First-principles data

compound  symmetry  system  functional  remark  result
β-Ga2O3  C2/m  Be on Ga's site next to Cl on O's site, charge 0, on the Ga site with 4 O at 1.84 to 1.87 Å and the O site with 3 Ga at 1.84 to 1.94 Å, atom: Cl with 1 Be at 2.21 Å, 2 Ga at 2.35 Å and 2 O at 2.86 to 2.87 Å, part of the defect  PBEsol ΔSCF on r²SCAN geometries  such values missed their lab check, which had only other elements  Cl 2p XPS chemical shift vs. Cl on the O site (q = +1) -0.81 eV
4H-silicon carbide  P63mc  chlorine-beryllium pair (Cl_C–Be_Si), 4H polytype, charge -1, on the Si site with 4 C at 1.88 to 1.89 Å and the C site with 4 Si at 1.88 to 1.90 Å, atom: Cl with 3 Si at 2.20 to 2.64 Å and 1 Be at 2.22 Å, part of the defect  PBEsol ΔSCF on r²SCAN geometries  such values missed their lab check, which had only other elements  Cl 2p XPS chemical shift vs. Cl on the C site (q = +3) -2.22 eV